compound & system & functional & remark & result \\
\hline
dissociation of adsorbed CHCN into adsorbed CH and CN on the Si-terminated NiSi$_2$(111) surface & - & rev-vdW-DF2 & not checked against measurements & reaction energy (each species adsorbed separately) 0.86 eV \\
gas-phase dissociative electron attachment e⁻ + 1-C4H8 → allyl⁻ + CH3 & parent molecule: 1-butene, allyl: allyl radical & r2SCAN-D4//ωB97X-D3(BJ) & not checked against measurements & thermochemical threshold energy at 0 K 2.39 eV \\